With rev-vdW-DF2, we obtain for V3NbC4 in P4/mmm an electronic DOS in a window of about ±0.2 eV centered on the Fermi energy of 0.552 states/eV per atom.
Calculations on SiTi in I-4m2, No. 119 (in the SiSn lattice) with WC yield an electronic DOS in a window of about ±0.2 eV centered on the Fermi energy of 0.545 states/eV per atom and an average v_F of 2.967 10⁵ m/s.
With LDA+U, we obtain for brucite-type H2CoO2 (-1% isotropic strain within the (0001) plane) (remark: doubtful: the average over energy may be far from the value at the Fermi level itself, and can even change the other way) an electronic DOS in a window of about ±0.2 eV centered on the Fermi energy of 0.883 states/eV per atom.
With r2SCAN, we obtain for TaNbP2 in R-3m, No. 166 an electronic DOS in a window of about ±0.2 eV centered on the Fermi energy of 0.715 states/eV per atom.
Calculations on CuS in P42/mmc with PBEsol yield an electronic DOS in a window of about ±0.2 eV centered on the Fermi energy of 0.380 states/eV per atom, an average v_F of 6.417 10⁵ m/s, a C11 of 127.0 GPa, a C12 of 36.99 GPa, a C13 of 77.66 GPa and a C33 of 201.7 GPa.
With r2SCAN, we obtain for zirconium mononitride in Fm-3m, No. 225 (in the TiN lattice) an electronic DOS in a window of about ±0.2 eV centered on the Fermi energy of 0.251 states/eV per atom, an average v_F of 12.55 10⁵ m/s, a VRH shear modulus G of 254.0 GPa, an isotropic Young's modulus in the Voigt–Reuss–Hill (VRH) scheme of 674.1 GPa, a C11 of 1452 GPa and a C12 of 249.5 GPa. Experimentally, unstrained ZrN (cubic rocksalt, Fm-3m) has a shear modulus of 157 GPa. Experimentally, unstrained ZrN (fcc, Fm-3m) has a Young's modulus of 510 GPa.
Calculations on hcp palladium (-1% isotropic strain within the (10-10) plane) with rev-vdW-DF2 yield an electronic DOS in a window of about ±0.2 eV centered on the Fermi energy of 2.429 states/eV per atom, an elastic strain energy of 2.442 meV/atom and a mean in-plane stress (negative in compression) of -2.221 GPa.
Calculations on MoNbS4 in P-6m2, No. 187 with LDA yield an electronic DOS in a window of about ±0.2 eV centered on the Fermi energy of 0.430 states/eV per atom.